{"formula": "tetragonal Fe1 Ga5 Sc1", "sg": "No. 123", "xc": "r2SCAN", "density of states within about 0.2 eV of the Fermi level [states/eV per atom]": 0.430}
{"formula": "hexagonal Cu1 In1 La1", "sg": "No. 194", "xc": "AM05", "density of states within about 0.2 eV of the Fermi level [states/eV per atom]": 0.817}
{"formula": "rhombohedral Mn", "sg": "No. 166", "case": "at 10 GPa", "xc": "r²SCAN-L", "density of states within about 0.2 eV of the Fermi level [states/eV per atom]": 1.369, "mean Fermi velocity [10⁵ m/s]": 2.897}
{"formula": "tetragonal Mo1 Pd1 Zr2", "sg": "No. 123", "xc": "vdW-DF2", "density of states within about 0.2 eV of the Fermi level [states/eV per atom]": 0.669, "mean Fermi velocity [10⁵ m/s]": 3.644}
{"formula": "tetragonal Cu3 In1 Y2", "sg": "No. 99", "case": "on the lattice of Y2AgCu3", "xc": "HSE06", "density of states within about 0.2 eV of the Fermi level [states/eV per atom]": 0.438}
{"formula": "FeNi3Al4", "sg": "P4/mmm", "case": "+2.4% biaxial strain in the (100) plane, other dimensions held", "xc": "r2SCAN", "density of states within about 0.2 eV of the Fermi level [states/eV per atom]": 0.581, "energy relative to the unstrained cell [meV/atom]": 16.00, "mean in-plane stress, positive in tension [GPa]": 8.639}
{"formula": "tetragonal Ge1 Hf1 Ru4 Zn2", "sg": "No. 123", "xc": "PBEsol+SOC", "density of states within about 0.2 eV of the Fermi level [states/eV per atom]": 0.988}
{"formula": "MoZn8", "sg": "I4/mmm", "case": "on the lattice of MoPd8", "xc": "r2SCAN", "density of states within about 0.2 eV of the Fermi level [states/eV per atom]": 0.417}